Simulation summary

DFT (r2SCAN) predicts that cubic Ce2Rh2O7 (space group Fd-3m) has a theoretical density of 7.36 g cm⁻³, a decomposition energy ΔE_d (compound minus competing phases) of 75 meV/atom and an atomisation energy per atom of 5.88 eV atom⁻¹. HSE06 with spin-orbit coupling where it matters, at 300 K predicts that rhombohedral CaMgSe2 (space group R-3m) (carriers: holes) has a HSE06 density-of-states hole mass m_dh of 0.66 m₀. r2SCAN+rVV10 predicts that orthorhombic Lu2CdSe4 (space group Imma) has an average volume per atom of 25.5 Å^3/atom. HSE06+D3 gives rhombohedral Cd3(OH)BrCl4 (space group R-3m) a computed minimum direct band gap of 2.20 eV, a computed band gap including spin-orbit coupling of 2.18 eV, a theoretical density of 4.49 g cm⁻³ and a decomposition energy ΔE_d (compound minus competing phases) of 48 meV/atom. DFT (PBEsol) predicts that monoclinic Rh2SiSb (space group P21/m) has a computed energy band gap of 0.00 eV. hybrid DFT (HSE06) gives monoclinic PbTiSiO5 (space group C2/c) a magnetic moment of 0.00 μB/atom. HSEsol predicts that orthorhombic MgAlSbTe (space group Pmn21) has a computed minimum direct band gap of 2.24 eV, a computed band gap including spin-orbit coupling of 2.05 eV, a theoretical density of 4.05 g cm⁻³ and a decomposition energy ΔE_d (compound minus competing phases) of 47 meV/atom. RPBE predicts that the (001) monoclinic MgNi28In8Ga3N8 surface (space group Pm) has an O adsorption energy (RPBE) of 0.89 eV, an energy of adsorption of CO (GGA-RPBE) of -1.25 eV and an O adsorption energy minus CO adsorption energy (RPBE) of 2.14 eV. DFT (r2SCAN) gives the (2-1-11) surface of Pd8InB (space group P-31m) a work function Φ of 4.92 eV. r2SCAN+rVV10 gives monoclinic Ag2CdSnSe2S2 (space group Pc) an incompressibility of 52 GPa. DFT (r2SCAN) gives orthorhombic platinum digermanide (PtGe2) (space group Pnnm) a highest zone-centre vibrational wavenumber excluding the longitudinal-optical (LO) shift of 251 cm-1. DFT (r2SCAN) gives orthorhombic CaLuSi2 (space group Pmma) a shear modulus of elasticity of 56 GPa and a Young's modulus E of 133 GPa. NEVPT2 predicts that Ba2ZnTeO6 (space group Fm-3m) has an E(³T_2) of Ni²⁺ of 0.76 eV, a Ni²⁺ ³A_2 → ³T_1(F) transition energy of 1.31 eV and a ligand-field excitation energy to the ³T_1(P) state of nickel(II) of 3.01 eV. r2SCAN+rVV10 predicts that rhombohedral W3Te4 (space group R-3) has a theoretical density of 9.81 g cm⁻³, a decomposition energy ΔE_d (compound minus competing phases) of 43 meV/atom, an atomisation energy per atom of 5.08 eV atom⁻¹ and an electronic density of states at the Fermi level N(E_F) of 0.33 per eV per atom. DFT (r2SCAN) gives LiY3SiS7 (space group P63) a ΔE_f of -1.92 eV atom⁻¹. r2SCAN+rVV10 predicts that the (10-10) surface of Ga7Se10 (space group R32) (slab: large) has a H2O adsorption energy with the functional used in this calculation of -1.43 eV. r2SCAN+U gives monoclinic Cs3Mo2O8 (space group C2/c) an incompressibility of 24 GPa. the study of a defect (r2SCAN, against HSE06's band edges) predicts that interstitial Cl in Mg3WO6 (space group R-3) has a formation energy of the defect with the Fermi level at mid-gap, under growth conditions that favour it of 5.43 eV and a Cl_i formation energy (E_F at midgap, elemental Cl reference) of 4.23 eV. DFT (r2SCAN) predicts that monoclinic Pd2PtB (space group C2/c) has a computed energy band gap of 0.00 eV. r2SCAN+rVV10 gives the (11-1) surface of Ti(NO3)4 (space group P21/c) an E_surf of 0.14 J m⁻². hybrid DFT (HSE06) gives monoclinic WMoO6 (space group P21/c) a computed energy band gap of 2.64 eV. DFT (r2SCAN) gives tetragonal HfCd (space group P4/nmm) a ΔE_f of -0.07 eV atom⁻¹. DFT (r2SCAN) predicts that tetragonal CaGdPt2 (space group P4/mmm) has a shear modulus of elasticity of 36 GPa and a Young's modulus E of 95 GPa. DFT (r2SCAN) gives orthorhombic ThAu2InAl (space group Pnma) an average volume per atom of 22.0 Å^3/atom. hybrid DFT (HSE06) gives Zn15Hf16RuO48 (space group R3) an average volume per atom of 11.6 Å^3/atom. DFT (r2SCAN) gives monoclinic Na2Lu4Si7CP2N16 (space group Cm) a ΔE_f of -1.29 eV atom⁻¹. r2SCAN+rVV10 predicts that orthorhombic Pr13In4As10 (space group Immm) has a theoretical density of 6.56 g cm⁻³, a decomposition energy ΔE_d (compound minus competing phases) of 25 meV/atom and an electronic density of states at the Fermi level N(E_F) of 0.28 per eV per atom. r2SCANh predicts that cubic copper vanadium telluride (Cu3VTe4) (space group P-43m) has a magnetic moment of 0.00 μB/atom. DFT (r2SCAN) gives orthorhombic KPt2AgAu2 (space group Cmmm) a theoretical density of 12.50 g cm⁻³, a decomposition energy ΔE_d (compound minus competing phases) of 152 meV/atom, an atomisation energy per atom of 3.72 eV atom⁻¹ and an electronic density of states at the Fermi level N(E_F) of 0.42 per eV per atom. hybrid DFT (HSE06) gives trigonal BaCu2SiTe4 (space group P3121) (carriers: holes) a smallest eigenvalue of the HSE06 hole effective mass tensor of 0.39 m₀, a maximum effective mass of holes over all directions with the HSE06 hybrid functional of 0.96 m₀, an assured hole DOS mass m_dh calculated with the HSE06 hybrid functional of 0.43 m₀, a N_v*K* for holes (HSE06) of 0.8, an assured HSE06 complexity factor for holes of 0.8 and a HSE06 minimum direct VB1–VB2 splitting near the VBM of 0.03 eV. DFT (r2SCAN) gives AgPtO3 (space group R-3) a ΔE_f of -0.40 eV atom⁻¹. r2SCAN+D4 gives the (0001) trigonal Ge5As2Te8 surface (space group P-3m1) an E_surf of 0.13 J m⁻².